Calculated properties

Na2Au2Ba2Te3Se (space group P1, triclinic) | LDA (remark: doubtful: it includes the strain energy of another functional's geometry) | ΔH_mix relative to NaAuBaSe2 (P2/c) and NaAuBaTe2 (P2/c) 2.753 meV/atom